DFT results

Within r2SCAN ΔSCF, Hf on Si's site next to interstitial Cu in alpha-quartz SiO2 (space group P3221) (charge +1, atom: Hf with 4 O at 1.90 to 1.98 Å, part of the defect) (remark: such values missed their lab check, which had only other elements; the frozen core may make Hf's shifts 10 to 20% too large) is found to have a Hf 4f core-level shift with respect to Hf_Si in the 0 charge state of 1.08 eV, a Hf 4f initial-state CLS vs. Hf_Si (q = 0) of 1.27 eV and a final-state screening term in ΔEB(Hf 4f) relative to Hf_Si(q = 0) of -0.19 eV.

A Hf atom (bonded to 5 O at 1.92 to 2.18 Å; 2.2 Å from the defect's centre; 1.2 Å into the monoclinic HfO2 from the interface) at an O vacancy (charge +2; 0.7 Å into the monoclinic HfO2 from the interface) in a stack of layer of (001)-oriented m-HfO2 with an amorphous SiO2 underlayer was studied in PBEsol ΔSCF on HSE06 geometries (remark: atoms' shifts narrowly missed their lab check; one small model of the interface; the frozen core made Hf's shifts 21% too large in test molecules), where its ΔBE of Hf 4f (reference: mean line inside monoclinic HfO2, defect absent) equals 1.11 eV, its Hf 4f core-level shift in the initial-state approximation, referenced to the average over interior sites of defect-free m-HfO2 equals 0.97 eV and its final-state contribution to the Hf 4f core-level shift relative to the average line inside defect-free monoclinic HfO2 equals 0.14 eV.